Relaxed structures from a DFT study of N on O's site near the interface of amorphous Al2O3 on amorphous InGaZnO4

They can include metastable forms and reference structures, such as a clean host or a free molecule. Learned potentials proposed many of the starting structures, and made any amorphous part.

A periodic cell (Al104Ga40In40NO315Zn40, charge -1), relaxed in HSE06:
540
Lattice="11 11 0 -11 11 0 0 0 25.6374" pbc="T T T"
O -3.426 9.47 0.218
O 0.246 9.922 0.233
O 0.281 20.923 0.246
Ga -2.696 3.763 0.312
O 7.543 9.512 0.269
Ga -2.73 14.816 0.278
In 2.599 3.975 0.48
In 2.588 14.96 0.47
O -5.29 7.196 0.643
O 5.701 7.251 0.609
Zn -4.075 11.244 0.64
Zn 6.877 11.254 0.647
Zn -7.455 11.558 0.668
Zn 3.521 11.558 0.661
In 3.586 7.549 1.039
Ga -5.29 16.382 1.002
In -1.606 20.091 1.009
Ga -5.306 5.311 1.065
O -2.016 5.336 1.093
In -7.409 7.518 1.064
O 1.37 7.726 1.135
In -1.6 9.082 1.053
O -5.117 14.246 1.128
O -1.995 16.358 1.072
In -0.034 17.162 1.134
O 1.415 18.723 1.123
In -0.046 6.142 1.152
O 5.841 14.227 1.169
O 3.855 5.421 1.272
O 3.844 16.396 1.284
O -1.908 2.695 1.617
Zn 0.001 2.902 1.626
O -7.652 9.829 1.588
O 3.324 9.826 1.579
O -7.919 13.229 1.631
O 3.051 13.226 1.63
O -1.954 13.722 1.583
Zn -0.043 13.924 1.583
O 0.41 0.978 1.739
O 0.366 11.99 1.713
Zn -9.531 9.64 1.828
Zn 1.449 9.646 1.819
O 0.928 4.492 2.189
O 0.91 15.489 2.184
O -5.171 11.314 2.316
O 5.8 11.302 2.341
O -1.354 7.55 2.53
O -2.197 10.583 2.478
O 8.826 10.566 2.502
Ga -5.171 13.141 2.535
O -1.339 18.564 2.511
Ga 5.811 13.122 2.572
O -4.614 16.602 2.825
O -4.62 5.573 2.86
Zn -2.557 5.809 2.941
Zn -2.55 16.83 2.914
O -6.703 7.712 3.072
O 4.291 7.724 3.059
Ga -0.632 11.312 3.077
Ga 10.386 11.298 3.087
Ga -8.137 13.034 3.427
Ga 2.845 13.036 3.427
Zn -2.141 2.862 3.523
O 0.404 9.743 3.492
In -6.719 9.894 3.46
In 4.276 9.898 3.45
Zn -2.15 13.887 3.493
O 0.431 20.736 3.502
O 1.06 6.729 3.724
O 1.065 17.729 3.717
O -3.837 13.08 3.813
O 7.165 13.065 3.821
O -6.382 13.691 3.856
O 4.601 13.681 3.881
Zn -5.998 15.699 3.931
Ga -0.255 18.993 3.945
Ga 1.362 4.886 3.969
Ga -0.255 7.992 3.953
Zn 4.995 15.688 3.981
Ga 1.347 15.883 3.962
In -3.618 10.931 4.121
In 7.387 10.913 4.121
O -8.071 11.368 4.141
O 2.907 11.363 4.123
Zn 2.885 7.134 4.249
O -1.699 4.555 4.27
In -4.984 7.341 4.282
In 6.014 7.344 4.268
O -1.7 15.571 4.254
Zn 2.883 18.129 4.261
O 1.664 3.017 4.367
O -4.964 9.4 4.398
O 6.024 9.4 4.41
O 1.651 14.018 4.372
O -0.87 1.465 4.491
O -0.892 12.473 4.479
O 3.221 5.197 4.555
O 3.211 16.193 4.566
O -3.109 6.911 5.009
Zn -9.373 10.195 5.035
Zn 1.614 10.195 5.028
O -3.111 17.925 5.003
O -8.018 8.84 5.128
O 2.968 8.841 5.125
O -2.26 10.082 5.499
O 8.741 10.085 5.513
Ga -5.282 13.428 5.48
Ga 5.705 13.412 5.504
O -4.835 15.237 5.507
O 6.167 15.217 5.534
Zn 0.141 2.962 5.672
O -0.38 8.128 5.748
Zn 0.125 13.968 5.67
O -0.38 19.125 5.741
O 0.865 4.916 5.887
O -4.42 11.897 5.935
O 6.575 11.884 5.939
O 0.853 15.917 5.886
In -2.768 16.028 5.939
In -2.76 5.016 5.957
O -5.937 6.85 6.122
O 5.061 6.857 6.116
In 2.803 4.042 6.359
In 2.787 15.04 6.367
In -1.232 11.546 6.481
In 9.776 11.547 6.49
In -2.353 8.239 6.566
O -6.845 13.336 6.574
O 4.14 13.33 6.586
In -2.353 19.241 6.566
Zn 0.278 6.55 6.711
O -10.174 10.745 6.727
O 0.819 10.744 6.725
Zn 0.272 17.552 6.709
In -7.129 8.302 6.931
In 3.869 8.307 6.924
O -1.254 2.605 7.046
O -1.26 13.6 7.043
Zn 2.744 11.949 7.113
Zn -8.241 11.952 7.102
O 1.508 2.543 7.186
O 1.495 13.542 7.187
O -6.838 10.401 7.291
O 4.155 10.403 7.294
Zn -5.369 5.4 7.38
O -1.61 6.317 7.366
Zn -5.37 16.407 7.371
O -1.617 17.319 7.363
O 1.727 7.702 7.613
O 1.73 18.703 7.61
In -4.626 10.832 7.662
In 6.375 10.828 7.668
O -3.563 4.436 7.789
O -3.94 8.826 7.807
O 7.062 8.825 7.814
O -3.569 15.434 7.771
Ga 0.818 9.316 7.919
Ga 0.822 20.317 7.919
O 3.99 4.503 8
O 3.986 15.502 8.001
O -2.559 11.427 8.149
O 8.444 11.43 8.154
In -2.909 13.563 8.508
In 8.094 13.563 8.516
Ga -6.581 13.728 8.555
Ga 4.415 13.725 8.557
O -0.862 9.07 8.666
O -4.914 12.897 8.661
O 6.086 12.898 8.659
O -0.86 20.068 8.658
In 0.251 3.022 8.808
In 0.243 14.021 8.812
Zn -2.433 5.516 9.013
O -6.8 8.334 9.023
O 4.198 8.332 9.02
Zn -2.446 16.515 9.003
O -7.659 12.174 9.108
O 3.337 12.175 9.114
Ga -7.108 10.229 9.182
Ga 3.888 10.227 9.184
O -5.085 6.118 9.272
O 5.917 6.114 9.271
O -9.017 9.777 9.349
O 1.979 9.777 9.348
O -0.027 1.1 9.557
O -1.552 3.796 9.639
Zn 2.253 7.596 9.577
In -4.704 8.145 9.641
In 6.293 8.142 9.642
O -0.03 12.102 9.564
O -1.562 14.797 9.635
Zn 2.253 18.598 9.577
O -5.296 10.386 9.781
O 5.699 10.387 9.784
O 1.657 3.903 10.027
In -1.626 10.922 9.983
In 9.375 10.927 9.988
O 1.659 14.902 10.02
Zn -9.322 11.52 10.143
Zn 1.674 11.517 10.147
Ga -1.015 18.906 10.148
O -2.671 7.06 10.228
Ga -1.012 7.911 10.162
O -2.672 18.055 10.223
Ga 4.699 5.299 10.364
O 0.486 6.927 10.407
O -6.494 14.442 10.372
O 4.51 14.444 10.371
Ga 4.699 16.3 10.365
O 0.485 17.926 10.399
Zn -4.855 12.235 10.557
Zn 6.143 12.238 10.557
O -2.903 12.497 10.592
O 8.095 12.502 10.592
O 3.221 6.433 10.764
O 3.221 17.435 10.763
Ga 2.86 3.031 11.198
Ga 2.862 14.029 11.191
O -1.255 9.377 11.323
O -1.257 20.371 11.312
In 1.176 5.324 11.621
In 1.181 16.323 11.612
In -1.798 2.838 11.744
O -8.819 12.419 11.725
O 2.183 12.42 11.724
In -1.803 13.835 11.744
O -7.621 9.36 11.869
O 3.376 9.357 11.867
O -5.555 5.933 12.026
O 5.444 5.93 12.026
Zn -3.454 6.267 11.976
Ga -6.776 7.52 11.986
Ga 4.221 7.517 11.988
O -5.109 8.487 11.954
O 5.889 8.484 11.953
Zn -3.456 17.264 11.971
O -5.741 12.212 12.241
O 5.253 12.21 12.238
O -0.054 3.688 12.282
O -0.052 14.681 12.27
O -2.884 4.51 12.399
Zn -6.012 10.329 12.425
Zn 4.987 10.326 12.419
O -2.88 15.511 12.402
O 2.836 4.271 12.523
O 2.838 15.269 12.516
O -0.869 1.079 12.799
O -0.863 12.081 12.81
Ga 0.953 1.253 13.079
Ga -1.209 8.939 13.124
Ga 0.96 12.262 13.079
Ga -1.21 19.929 13.109
O -2.705 7.755 13.214
O -2.709 18.751 13.21
Zn 4.355 4.903 13.443
O 0.539 8.274 13.449
Ga -8.716 9.103 13.354
Ga 2.286 9.102 13.357
Zn 4.354 15.903 13.438
O 0.539 19.269 13.436
O 3.274 7.344 13.527
O 3.272 18.341 13.521
O 0.582 16.608 13.649
O 0.571 5.615 13.657
Ga -5.061 13.033 13.7
Ga 5.931 13.029 13.699
Ga -4.317 8.43 13.769
Ga 6.681 8.426 13.769
O -3.211 13.176 13.782
O 7.78 13.17 13.78
O -9.464 10.737 13.944
O 1.549 10.747 13.939
O -5.123 14.836 14.023
O 5.872 14.833 14.02
Al -3.246 4.046 14.06
Al 0.064 3.99 14.077
O -4.758 10.178 14.082
O 6.24 10.174 14.079
Al -3.24 15.05 14.066
Al 0.066 14.987 14.06
O 1.016 2.524 14.349
O 1.032 13.535 14.349
O -1.514 9.928 14.619
O 9.481 9.93 14.595
Al 0.639 6.975 14.675
Al 0.644 17.97 14.663
In -1.691 12.062 14.802
In 9.297 12.06 14.797
O -1.55 14.798 14.848
O -1.564 3.783 14.851
O -3.524 5.569 15.036
O -3.521 16.569 15.046
O -7.891 9.212 15.121
O 3.116 9.217 15.122
O -5.256 7.594 15.22
O 5.751 7.595 15.23
Al -7.35 7.491 15.335
Al 3.652 7.496 15.343
O 4.136 5.69 15.363
O -5.679 12.445 15.382
O 5.317 12.436 15.379
O 4.136 16.685 15.36
O -0.802 7.224 15.641
O -0.806 18.227 15.61
Al -9.047 10.418 15.694
Al 1.963 10.429 15.684
Al -4.815 10.924 15.682
Al 6.184 10.916 15.681
O 1.979 17.76 15.747
O 3.082 3.4 15.849
Al -5.16 5.664 15.827
O 1.979 6.762 15.754
Al -5.16 16.679 15.832
O 3.088 14.397 15.868
Al -1.172 19.964 16.049
Al 1.414 2.518 16.097
O 0.666 4.259 16.089
Al 2.454 5.04 16.1
Al -2.374 6.48 16.08
Al -1.169 8.964 16.082
Al 1.419 13.521 16.102
O 0.678 15.263 16.113
Al 2.46 16.041 16.105
Al -2.368 17.487 16.08
O -3.176 11.314 16.224
O 7.821 11.297 16.233
O -8.751 11.994 16.317
O 2.259 11.997 16.329
O -2.817 8.24 16.372
O 8.195 8.247 16.382
O 0.471 9.657 16.384
Al 4.606 13.738 16.434
Al -6.398 13.754 16.427
O 0.453 20.649 16.396
O -0.474 1.853 16.469
O -0.457 12.872 16.466
Al -1.178 3.55 16.671
Al -1.162 14.574 16.672
O -5.469 9.739 16.797
O 5.531 9.739 16.803
O -5.242 15.091 16.785
O 5.762 15.078 16.777
Al -4.496 8.202 16.931
Al 6.519 8.215 16.953
O -2.082 5.11 17.197
O -2.912 13.803 17.243
O -2.058 16.135 17.203
O -7.033 7.65 17.296
O 3.958 7.654 17.303
O 8.079 13.761 17.269
O -4.339 6.376 17.355
O -4.321 17.38 17.36
Al -3.71 4.273 17.632
Al -3.702 15.316 17.626
O -8.28 10.14 17.676
O 2.728 10.148 17.695
Al -6.814 9.3 17.843
Al 7.905 12.102 17.808
Al -3.1 12.151 17.778
O 2.508 5.203 17.868
Al 4.198 9.301 17.867
O -6.71 12.921 17.934
O 4.329 12.9 17.947
O 2.522 16.212 17.872
O 1.533 2.58 18.056
Al 0.985 9.575 18.095
Al -8.38 12.045 18.149
O 1.549 13.575 18.075
Al 0.965 20.57 18.113
Al 2.649 12.045 18.162
Al 2.72 6.869 18.333
Al 2.739 17.873 18.347
O -0.689 3.495 18.501
O -0.672 14.51 18.509
Al -0.126 1.768 18.648
Al 1.142 4.29 18.649
O 1.357 7.934 18.56
O -0.82 9.087 18.556
O -4.515 11.528 18.639
Al -0.105 12.788 18.645
Al 1.153 15.305 18.646
O 1.378 18.936 18.581
O -0.8 20.087 18.628
O -4.279 8.471 18.713
O 6.722 8.474 18.733
O 6.519 11.478 18.707
O -1.671 11.811 18.749
O -10.099 11.218 18.809
O 0.867 11.2 18.835
O 9.32 11.761 18.799
O 0.105 5.732 18.899
O 0.118 16.742 18.92
Al -3.806 6.76 19.142
Al -1.552 5.03 19.211
Al -1.541 16.043 19.237
Al -3.801 17.77 19.161
O -3.541 4.719 19.331
O -2.068 6.816 19.308
Al -0.318 7.425 19.27
O -3.53 15.733 19.334
O -2.062 17.822 19.345
Al -0.305 18.432 19.311
Al -5.888 12.498 19.471
Al 5.147 12.464 19.498
O -6.451 9.341 19.622
O 4.52 9.323 19.64
Al -1.521 10.301 19.647
Al 9.436 10.255 19.742
Al -4.626 9.955 19.78
O 3.426 6.724 19.948
Al 6.392 9.896 19.913
O -7.67 11.876 19.89
O 3.345 11.864 19.892
O 3.484 17.728 19.947
O 5.917 6.365 20.327
O 1.896 15.24 20.341
O 0.455 1.922 20.428
O 1.851 4.232 20.354
O -5.036 6.363 20.365
O 0.457 12.917 20.448
O -5.017 13.789 20.443
O -3.012 10.164 20.488
O 6.014 13.758 20.482
Al 4.795 7.734 20.741
Al -6.139 7.751 20.734
O 8.001 9.997 20.651
Al -9.995 11.213 20.694
Al 0.961 11.198 20.723
O -8.925 9.753 20.835
O 2.034 9.751 20.847
Al -4.865 15.611 20.781
Al 6.167 15.585 20.8
O -1.253 4.699 20.943
Al -7.241 10.456 20.945
O -5.436 11.341 20.868
O 5.561 11.32 20.91
O 0.081 7.472 20.998
Al 3.738 10.441 20.953
O -1.233 15.715 20.971
O 0.114 18.469 21.035
Al 2.924 5.46 21.06
O -0.576 10.381 21.084
Al 2.969 16.466 21.06
O -0.508 21.405 21.078
O -4.793 8.774 21.438
Al 1.288 2.982 21.49
O 6.101 8.754 21.459
Al 1.315 14 21.471
O 4.359 4.554 21.599
O 4.391 15.547 21.633
Al 0.034 5.772 21.797
Al 1.634 8.164 21.774
Al -4.408 12.662 21.811
Al 0.078 16.773 21.838
Al 1.678 19.18 21.778
Al 6.618 12.571 21.854
O 3.553 8.228 22.008
O -7.364 8.256 21.996
O 1.789 6.26 22.148
Al -3.415 9.62 22.118
O -2.75 13.35 22.241
O 1.857 17.288 22.151
O -3.803 4.824 22.316
Al 7.564 9.317 22.343
O 8.271 13.298 22.284
O -3.849 15.851 22.288
Al -2.119 4.163 22.402
Al -2.167 15.231 22.402
O -9.97 11.521 22.506
O 0.976 11.471 22.534
O 2.698 13.441 22.492
O -8.304 13.49 22.518
O 0.393 3.949 22.635
O 0.488 14.992 22.633
O -7.133 10.94 22.749
O 3.828 10.928 22.749
Al -0.413 10.247 22.869
Al 4.16 14.332 22.901
Al -6.846 14.399 22.918
Al -0.34 21.272 22.86
O -1.956 9.08 22.981
O 6.955 10.986 23.049
O -4.023 11.1 22.984
O -1.76 20.154 23.013
O -1.214 5.939 23.088
O -5.403 13.391 23.117
O 5.617 13.354 23.133
O -1.159 16.922 23.142
O 0.728 8.855 23.272
Al 2.445 11.85 23.3
Al -8.513 11.879 23.303
O 0.866 19.91 23.278
O -5.951 6.449 23.589
O 4.903 6.37 23.587
Al -6.842 7.91 23.623
Al 4.098 7.884 23.634
Al -4.437 16.914 23.626
Al -4.408 5.753 23.706
Al -1.716 7.466 23.749
Al -5.651 10.831 23.716
Al 5.305 10.816 23.735
Al -1.714 18.494 23.739
N 7.483 7.484 23.802
Al 8.725 12.717 23.903
Al -2.294 12.756 23.858
O -1.685 3.544 24.225
O -3.411 7.162 24.182
O -5.626 9.128 24.229
O -1.025 11.54 24.175
O 10.05 11.579 24.21
O -1.696 14.556 24.181
Al 0.104 3.934 24.336
O 5.211 9.151 24.314
Al 0.086 14.973 24.309
O -6.928 14.47 24.685
O 4.073 14.479 24.666
O 2.77 8.018 24.758
O 2.858 19.041 24.771
Al 1.013 8.396 25.01
O -8.849 11.545 24.957
O 2.115 11.548 24.96
Al -5.293 13.623 25.001
Al 5.712 13.633 25.017
Al 1.065 19.416 25.003
O -4.295 4.623 25.111
Al 6.552 8.289 25.123
O -3.509 12.97 25.147
O -4.266 15.743 25.08
O 0.999 5.145 25.218
O -0.748 7.666 25.227
Al -4.436 8.219 25.179
O -5.807 11.801 25.209
O 5.167 11.824 25.223
O 7.501 12.957 25.187
O 1.02 16.137 25.22
O -0.699 18.673 25.22
O 0.544 13.59 25.311
O 0.61 2.593 25.354
Al 0.451 0.758 25.504
Al 0.409 11.761 25.485
